{"compound": "NbW2SSe5", "space_group": "Cm", "method": "r2SCAN+D3(BJ)", "average distance from W to its 6 nearest neighbors [Å]": 2.524}
{"compound": "orthorhombic TaMo2WS8", "space_group": "Imm2", "method": "r2SCAN+D3(BJ)", "average distance from W to its 6 nearest neighbors [Å]": 2.410}